Computed values

Measurements on Ba1 Pd5 (P6/mmm) find a density of 9.66 g/cm³ (CaCu5 type, X-ray density, X-ray powder diffraction) and a = 5.54, c = 4.33 Å (CaCu5 type, X-ray powder diffraction). hexagonal Ba1 Pd5 (space group P6/mmm, no. 191) was studied in PBEsol, where its ρ_calc equals 9.905 g/cm3, its mean NN distance equals 2.760 Å, its a-axis lattice constant equals 5.470 Å, its lattice constant c equals 4.331 Å and its mean distance d_avg of the 18 nearest atoms from the Ba site equals 3.378 Å.
Within PET-OMat-S (machine-learned potential), Co3PtSi4 (space group R3) is found to have an elastic tensor component C44 of 70.99 GPa, a VRH Poisson's ratio of 0.337, a longitudinal wave velocity of the polycrystalline aggregate of 6.009 km s⁻¹, a transverse elastic wave velocity in the polycrystal of 2.978 km s⁻¹ and a Debye characteristic temperature from elastic data of 437.0 K.
orthorhombic zinc germanium dinitride (ZnGeN2) (space group Ima2, no. 46) was studied in LDA, where its N(E) within ~0.2 eV of EF equals 0.034 states/eV per atom.
Al4AsSb3 (space group P-43m) was studied in PET-OMat-S (machine-learned potential) (remark: without LO-TO splitting), where its maximum zone-center phonon frequency (no LO-TO splitting) equals 341 cm-1.
tetragonal K1 La1 O6 Ta2 (space group P4/mmm, no. 123) was studied in PBE, where its ρ_calc equals 7.921 g/cm3, its mean NN distance equals 2.183 Å, its a-axis lattice constant equals 4.068 Å, its lattice constant c equals 8.055 Å and its mean distance d_avg of the 6 nearest atoms from the Ta site equals 2.031 Å.
Within LDA, hexagonal zinc silicon nitride (ZnSiN2) (space group P-6m2, no. 187) is found to have an elastic tensor component C44 of 6.39 GPa.
cubic Ag1 Ni1 (space group Pm-3m, no. 221) was studied in EAM (force field) (remark: without LO-TO splitting), where its maximum zone-center phonon frequency (no LO-TO splitting) equals 204 cm-1.
Within LDA, monoclinic Ga3 In3 S2 Se4 (space group Cm, no. 8) (-3% axial strain in the [100] direction) (remark: doubtful: the gap is so narrow that the bands may be inverted) is found to have an orientationally averaged effective hole mass (harmonic average) of 0.097 m_e.
Within PBE, Mg2TiGeO6 (space group R3) (+1% biaxial strain in the (0001) plane) (remark: doubtful) is found to have an orientationally averaged effective hole mass (harmonic average) of 1.843 m_e.
anti-NiAs-type niobium(III) nitride ((0001) plane strained biaxially by +1.6%, remaining dimensions unchanged) was studied in PBE, where its lowest zone-center optical phonon frequency (negative if imaginary) equals 152.1 cm-1.
orthorhombic Al1 B3 N4 (space group Pmm2, no. 25) was studied in rev-vdW-DF2, where its ΔHf equals -1.1 eV per atom.
cubic strontium zirconium oxide (SrZrO3) (space group Pm-3m, no. 221) (in the SrTiO3 lattice) was studied in PBEsol, where its lowest zone-center optical phonon frequency (negative if imaginary) equals -192.1 cm-1, its mean high-frequency relative permittivity equals 4.640, its zero-frequency electronic refractive index (directional average) equals 2.154 and its double refraction (ne − no) equals 0.000.
monoclinic C1 Hf3 N2 (space group C2/m, no. 12) was studied in PBEsol, where its N(E) within ~0.4 eV of EF equals 0.244 states/eV per atom.
Within PET-OMat-S (machine-learned potential), Be12V (space group I4/mmm) is found to have a ΔHf of -0.1 eV per atom.
monoclinic Al3 O8 Sc1 Zn2 (space group Cm, no. 8) was studied in PBEsol, where its ρ_calc equals 4.337 g/cm3, its mean NN distance equals 1.914 Å, its a-axis lattice constant equals 17.25 Å, its length of lattice vector b equals 3.129 Å, its lattice constant c equals 5.485 Å and its conventional unit-cell parameter β equals 95.82 °.
orthorhombic Ir1 Pt1 Si2 (space group Pmn21, no. 31) (+2% isotropic strain within the (001) plane) was studied in PBEsol, where its longest Pt–X distance (X = first-shell neighbor) equals 2.965 Å and its perpendicular strain ε⊥ along the (001) normal equals -1.734 %.